1. shimazakiite-4O (calcium pyroborate): r²SCAN refractive index na (E ∥ a) 1.623, nb 1.679, n (E ∥ c) 1.689
2. Ga2Te3 (digallium tritelluride) (I41md): r²SCAN refractive index for light polarized perpendicular to the c axis 2.727, n (E ∥ c) 2.612